Simulation summary

1. (10-14)-oriented Li<sub>2</sub>Ti<sub>4</sub>O<sub>9</sub> surface (No. 165): r2SCAN surface energy 0.99 J/m²
2. (101)-oriented Mg<sub>2</sub>AuInTe<sub>4</sub> surface (No. 121): r2SCAN+rVV10 surface energy 0.42 J/m²
3. (001)-oriented NaBaMn<sub>4</sub>As<sub>4</sub> surface (No. 123): r2SCAN surface energy 0.35 J/m²
4. (100)-oriented Ni<sub>2</sub>NbBO<sub>6</sub> surface (No. 62): r2SCAN surface energy 1.20 J/m²
5. Hf2Mn3Ge (P63/mmc), (10-12) surface: r2SCAN surface energy 2.16 J/m²
6. (032)-oriented KTl<sub>2</sub>BSe<sub>3</sub> surface (No. 11): r2SCAN+rVV10 surface energy 0.29 J/m²
7. Lu3TaO7 (C2221), (021) surface: r2SCAN surface energy 1.27 J/m²
8. (0001)-oriented Ca<sub>3</sub>Bi<sub>2</sub>Te<sub>6</sub> surface (No. 166): r2SCAN+rVV10 surface energy 0.15 J/m²
9. PbSn3 (P-4m2), (103) surface: r2SCAN (remark: perhaps lowered by a distortion) surface energy 0.54 J/m²
10. (32-54)-oriented Ca<sub>6</sub>N<sub>2</sub>Te<sub>3</sub> surface (No. 167): r2SCAN+rVV10 surface energy 0.87 J/m²
11. Zr2Si (P-62m), (0001) surface: r2SCAN surface energy 1.91 J/m²
12. (21-31)-oriented Zr<sub>5</sub>Al<sub>3</sub>N surface (No. 193): PBEsol surface energy 1.98 J/m²
13. (111)-oriented Gd<sub>3</sub>AlN surface (No. 221): r2SCAN surface energy 1.29 J/m²
14. In2TeO6 (P321), (10-11) surface: r2SCAN (remark: may be polar) surface energy 1.34 J/m²
15. (0001)-oriented 3R-NbS<sub>2</sub> surface: r2SCAN+D4 surface energy 0.15 J/m²
16. Dy2AsS (Pmmn), (102) surface: r2SCAN+rVV10 surface energy 0.90 J/m²
17. (2-1-16)-oriented Mg<sub>2</sub>InSbO<sub>6</sub> surface (No. 146): r2SCAN (remark: may be polar) surface energy 1.68 J/m²
18. (210)-oriented PdCuZn<sub>3</sub> surface (No. 62): r2SCAN surface energy 1.19 J/m²
19. (21-30)-oriented MgZn2-type ZrRu<sub>2</sub> surface: r2SCAN surface energy 2.53 J/m²
20. (101)-oriented MgHg<sub>2</sub>Cd<sub>2</sub>Te<sub>5</sub> surface (No. 119): r2SCAN surface energy 0.28 J/m²
21. ZrTc2 (P63/mmc), (10-10) surface: r2SCAN surface energy 2.56 J/m²
22. (011)-oriented SrAs<sub>2</sub>S<sub>4</sub> surface (No. 1): r2SCAN surface energy 0.20 J/m²
23. (101)-oriented Mg<sub>3</sub>SeS<sub>2</sub> surface (No. 9): r2SCAN+rVV10 surface energy 0.72 J/m²
24. (101)-oriented YPd<sub>2</sub>Si surface (No. 62): r2SCAN surface energy 1.43 J/m²